Computed values

Formula, System, Theory, Remark, "log10 D_defect (cm²/s) at 300 °C, ∥ [010]"
atomic silicon adsorbed on the Si-terminated (101) surface of WSi₂ in the C11b structure, "bulk-terminated, minimum-surface-energy termination", RPBE + transition-state theory with r2SCAN vibrations, the same calculation in r2SCAN missed its lab check on pure metals' adatoms; this ideal face wouldn't be stable in equilibrium, -7.4